formula; functional; result
spinel Yb2CdS4; vdW-DF3-opt2; m_spin(Yb) 0.45 μB
scheelite-type calcium tungstate; HSE06+D3; computed band-gap energy 5.80 eV